First-principles data

[r2SCAN+rVV10//rev-vdW-DF2] the reaction 3 Rh(acac)3(g) + 4/3 Si3H8(g) → Rh3Si4(s) + 9 CH3CCH(g) + 9 CH2CO(g) + 5/6 H2(g) + 9 H2O(g), acac: acetylacetonate (remark: this method missed its lab check, putting depositions too far uphill): ΔE_elec of reaction = 24.33 eV, ΔrG at 200 °C, pi = 1 bar for every gas = 4.14 eV, ΔrG at 300 °C, pi = 1 bar for every gas = 0.28 eV, ΔrG at 400 °C, pi = 1 bar for every gas = -3.55 eV
[rev-vdW-DF2] the reaction 2 Al(CH3)3(g) + WO2Cl2(g) → W(s) + 2 AlCl(g) + 2 CO(g) + 3 H2(g) + 4 CH3(g) (remark: this method missed its lab check, putting depositions too far uphill): ΔE_elec of reaction = 12.89 eV, ΔrG at 200 °C, pi = 1 bar for every gas = 6.96 eV, ΔrG at 300 °C, pi = 1 bar for every gas = 5.93 eV, ΔrG at 400 °C, pi = 1 bar for every gas = 4.90 eV
[rev-vdW-DF2] the reaction Cu(hfac)2(g) + SiH4(g) → Cu(s) + SiH3OC(CF3)(CHC(CF3)(O))(g) + Hhfac(g), Hhfac: hexafluoroacetylacetone (enol), hfac: hexafluoroacetylacetonate (remark: this method missed its lab check, putting depositions too far uphill): ΔE_elec of reaction = -1.28 eV, ΔrG at 200 °C, pi = 1 bar for every gas = -1.43 eV, ΔrG at 300 °C, pi = 1 bar for every gas = -1.48 eV, ΔrG at 400 °C, pi = 1 bar for every gas = -1.53 eV
[r2SCAN+rVV10//rev-vdW-DF2] reaction 1/2 [RhCl(CO)2]2(g) + 1/3 NH3(g) → Rh(s) + 2 CO(g) + 1/6 N2(g) + HCl(g) (remark: this method missed its lab check, putting depositions too far uphill): ΔE_elec of reaction = 2.14 eV, ΔrG at 200 °C, pi = 1 bar for every gas = 0.40 eV, ΔrG at 300 °C, pi = 1 bar for every gas = 0.08 eV, ΔrG at 400 °C, pi = 1 bar for every gas = -0.24 eV
[RPBE//rev-vdW-DF2] reaction Mo((CH3)3CN)2(N(CH3)2)2(g) + 2 SiH3Cl(g) → MoSi2(s) + 2 (CH3)3CNH2(g) + 2 CH3NCH2(g) + H2(g) + 2 HCl(g) (remark: this method missed its lab check, putting depositions too far uphill): ΔE_elec of reaction = 0.27 eV, ΔrG at 200 °C, pi = 1 bar for every gas = -2.29 eV, ΔrG at 300 °C, pi = 1 bar for every gas = -2.81 eV, ΔrG at 400 °C, pi = 1 bar for every gas = -3.33 eV
[RPBE//rev-vdW-DF2] reaction Ru(hfac)2(CO)2(g) + CH3CH(CH3)OH(g) → Ru(s) + 2 Hhfac(g) + CH3C(CH3)O(g) + 2 CO(g), Hhfac: hexafluoroacetylacetone (enol), hfac: hexafluoroacetylacetonate (remark: this method missed its lab check, putting depositions too far uphill): ΔE_elec of reaction = 1.96 eV, ΔrG at 200 °C, pi = 1 bar for every gas = -0.85 eV, ΔrG at 300 °C, pi = 1 bar for every gas = -1.38 eV, ΔrG at 400 °C, pi = 1 bar for every gas = -1.90 eV
[rev-vdW-DF2] reaction Mo(N(CH3)2)4(g) + 12 HCOOH(g) → Mo(s) + 7 CO2(g) + 10 CO(g) + 12 H2(g) + 3 CH4(g) + 4 NH3(g) (remark: this method missed its lab check, putting depositions too far uphill): ΔE_elec of reaction = 8.59 eV, ΔrG at 200 °C, pi = 1 bar for every gas = -9.04 eV, ΔrG at 300 °C, pi = 1 bar for every gas = -12.06 eV, ΔrG at 400 °C, pi = 1 bar for every gas = -15.09 eV
[optB88-vdW//rev-vdW-DF2] reaction 5 MoO2Cl2(g) + 31/2 SiH3N(CH3)2(g) → Mo5Si3(s) + 5/2 SiCl4(g) + 31/2 CH3NCH2(g) + 10 SiO(g) + 31 H2(g) (remark: this method missed its lab check, putting depositions too far uphill): ΔE_elec of reaction = 28.15 eV, ΔrG at 200 °C, pi = 1 bar for every gas = 1.19 eV, ΔrG at 300 °C, pi = 1 bar for every gas = -3.60 eV, ΔrG at 400 °C, pi = 1 bar for every gas = -8.43 eV
[optB88-vdW//rev-vdW-DF2] the reaction TiI4(g) + Si2Cl6(g) + 5 H2(g) → TiSi2(s) + 6 HCl(g) + 4 HI(g) (remark: this method missed its lab check, putting depositions too far uphill): ΔE_elec of reaction = 7.97 eV, ΔrG at 200 °C, pi = 1 bar for every gas = 5.70 eV, ΔrG at 300 °C, pi = 1 bar for every gas = 5.26 eV, ΔrG at 400 °C, pi = 1 bar for every gas = 4.82 eV
[optB88-vdW//rev-vdW-DF2] reaction Ni(CH2CHCH2)2(g) + 4 chd(g) → Ni(s) + 4 C6H6(g) + 3 C2H4(g) + 3 H2(g), chd: 1,3-cyclohexadiene (remark: this method missed its lab check, putting depositions too far uphill): ΔE_elec of reaction = -1.22 eV, ΔrG at 200 °C, pi = 1 bar for every gas = -4.96 eV, ΔrG at 300 °C, pi = 1 bar for every gas = -5.59 eV, ΔrG at 400 °C, pi = 1 bar for every gas = -6.23 eV
[RPBE//rev-vdW-DF2] the reaction Ir(hfac)(CO)2(g) + 5/2 H2(g) → Ir(s) + 2 CF3CHO(g) + 2 CO(g) + CH4(g), hfac: hexafluoroacetylacetonate (remark: this method missed its lab check, putting depositions too far uphill): ΔE_elec of reaction = 0.49 eV, ΔrG at 200 °C, pi = 1 bar for every gas = -0.94 eV, ΔrG at 300 °C, pi = 1 bar for every gas = -1.27 eV, ΔrG at 400 °C, pi = 1 bar for every gas = -1.59 eV
[rev-vdW-DF2] reaction Ti(N(CH3)2)4(g) + 3 AlH3(N(CH3)3)(g) → Al3Ti(s) + 3 N(CH3)3(g) + 4 CH3NCH2(g) + 13/2 H2(g) (remark: this method missed its lab check, putting depositions too far uphill): ΔE_elec of reaction = 5.07 eV, ΔrG at 200 °C, pi = 1 bar for every gas = -1.62 eV, ΔrG at 300 °C, pi = 1 bar for every gas = -2.84 eV, ΔrG at 400 °C, pi = 1 bar for every gas = -4.07 eV